Calculations on barium magnesium tantalate (Ba3MgTa2O9) in P-3m1 (at 9 GPa) with AM05 (remark: doubtful) yield a harmonic average of the effective mass of holes over crystal directions of 1.220 m_e. With LAK, we obtain for As2S2Se in R3m (+0.5% (0001) biaxial strain) (remark: doubtful) a harmonic average of the effective mass of holes over crystal directions of 0.477 m_e. With DFT (PBEsol), we obtain for SrNa2SiTe4 in I222 a harmonic average of the effective mass of holes over crystal directions of 0.681 m_e. With PBEsol+D3, we obtain for AlSnTe3 in P-31m a harmonic average of the effective mass of holes over crystal directions of 0.481 m_e. Calculations on BaAg2HfTeS2Se in P1 with EV93 (remark: doubtful) yield a harmonic average of the effective mass of holes over crystal directions of 0.783 m_e. Calculations on C6F6 in P2_1/c with rVV10 yield a harmonic average of the effective mass of holes over crystal directions of 3.732 m_e. With DFT (r2SCAN), we obtain for PbMg2As2O8 in R-3 (remark: doubtful) a harmonic average of the effective mass of holes over crystal directions of 2.537 m_e. With DFT (PBEsol), we obtain for BaSrRhH5 in Imm2 (uniaxial strain ∥ [100]: +2.4%, transverse dimensions constant) a harmonic average of the effective mass of holes over crystal directions of 1.118 m_e, an energy difference ΔE with respect to the unstrained lattice of 1.014 meV per atom and a uniaxial stress σ (positive in tension) of 1.433 GPa. Calculations on XeCl4 in I4/m (at 4 GPa) with r2SCAN+D3(BJ)-ATM yield a harmonic average of the effective mass of holes over crystal directions of 1.248 m_e. With r2SCAN+D3(BJ), we obtain for InGaAlTe3 in Cm (+2.4% biaxial strain parallel to (001), zero out-of-plane strain) a harmonic average of the effective mass of holes over crystal directions of 0.717 m_e, an energy difference ΔE with respect to the unstrained lattice of 6.533 meV per atom and an average of the two in-plane principal stresses (tension taken as positive) of 1.283 GPa. Calculations on tin(IV) sulfide (SnS2) in Fd-3m with HLE16 (remark: doubtful) yield a harmonic average of the effective mass of holes over crystal directions of 1.323 m_e. With DFT (PBEsol), we obtain for BaCaMg4P4 in Cmme (remark: doubtful) a harmonic average of the effective mass of holes over crystal directions of 0.457 m_e. Calculations on NaInS2 in I-42d with OFR2 yield a harmonic average of the effective mass of holes over crystal directions of 0.695 m_e. Calculations on Ca2BiInS5 in Cmc2_1 (at 6 GPa) with DFT (r2SCAN) yield a harmonic average of the effective mass of holes over crystal directions of 0.649 m_e. With DFT (PBEsol), we obtain for BaHfPb2O6 in P4mm (remark: doubtful) a harmonic average of the effective mass of holes over crystal directions of 0.906 m_e. Calculations on C24H20ClNO2Te2 in P-1 with rev-vdW-DF2 (remark: doubtful) yield a harmonic average of the effective mass of holes over crystal directions of 5.758 m_e. Calculations on Ge2SSe in Pmn21 (+0.8% biaxial strain in the (010) plane) with DFT (LDA) (remark: doubtful: it relaxed to a cell whose proportions differ from the given one's by over 8%) yield a harmonic average of the effective mass of holes over crystal directions of 0.264 m_e, an energy difference ΔE with respect to the unstrained lattice of 0.724 meV per atom and an average of the two in-plane principal stresses (tension taken as positive) of 0.923 GPa. With DFT (r2SCAN), we obtain for Ag2MgSnS4 in Ama2 a harmonic average of the effective mass of holes over crystal directions of 0.462 m_e. Calculations on Mg2Zn3SSe4 in R3m (+1.5% biaxial strain in the (10-10) plane) with DFT (PBEsol) yield a harmonic average of the effective mass of holes over crystal directions of 0.342 m_e, an energy difference ΔE with respect to the unstrained lattice of 3.023 meV per atom and an average of the two in-plane principal stresses (tension taken as positive) of 1.448 GPa. Calculations on C10H5ClO3 in P-1 with r2SCAN+D3(BJ)-ATM (remark: doubtful) yield a harmonic average of the effective mass of holes over crystal directions of 6.578 m_e. With r2SCAN+D3(BJ), we obtain for C3Cl3N3 in C2/c (remark: doubtful) a harmonic average of the effective mass of holes over crystal directions of 1.771 m_e. With LDA+U, we obtain for Pb2Cd2SSe3 in R3m a harmonic average of the effective mass of holes over crystal directions of 0.649 m_e. Calculations on HfSnS4 in P-3m1 with DFT (r2SCAN) yield a harmonic average of the effective mass of holes over crystal directions of 1.090 m_e. Calculations on Mg2Zn3Se5 in Imm2 with mTASK yield a harmonic average of the effective mass of holes over crystal directions of 0.494 m_e. With r2SCAN+SOC, we obtain for cadmium aluminate (CdAl2O4) in Imma (+4.5% (001) biaxial strain) a harmonic average of the effective mass of holes over crystal directions of 1.100 m_e, an energy difference ΔE with respect to the unstrained lattice of 32.34 meV per atom and an average of the two in-plane principal stresses (tension taken as positive) of 10.10 GPa. With DFT (PBEsol), we obtain for CsHgTlCl6 in P312 (+3% [11-20] uniaxial strain) (remark: doubtful) a harmonic average of the effective mass of holes over crystal directions of 8.191 m_e. With optB88-vdW, we obtain for C10H6Cl2N2S2 in P-1 (remark: doubtful) a harmonic average of the effective mass of holes over crystal directions of 8.142 m_e. Calculations on Mg3S2Se in R3m with DFT (r2SCAN) yield a harmonic average of the effective mass of holes over crystal directions of 0.731 m_e. Calculations on magnesium gallium selenide (MgGa2Se4) in P-42m (fixed MgIn2Se4 cell) with DFT (PBEsol) (remark: doubtful) yield a harmonic average of the effective mass of holes over crystal directions of 0.462 m_e. With mBEEF, we obtain for PbAg2C2O6 in P-3 (remark: doubtful) a harmonic average of the effective mass of holes over crystal directions of 4.806 m_e. With rev-vdW-DF2, we obtain for CaZnAsI in R-3m (+5.4% shear, axes [1-100] and [0001]) a harmonic average of the effective mass of holes over crystal directions of 0.284 m_e, an energy difference ΔE with respect to the unstrained lattice of 1.354 meV per atom and a shear stress τ of 0.184 GPa. With DFT (r2SCAN), we obtain for InAl3P2Sb2 in Cmm2 a harmonic average of the effective mass of holes over crystal directions of 0.264 m_e, an isotropic shear modulus μ (Hill approximation) of 36.33 GPa, a Young's modulus (Voigt–Reuss–Hill average) of 92.06 GPa, a VRH Poisson's ratio of 0.267 and a Vickers hardness HV from an empirical formula of 5.486 GPa.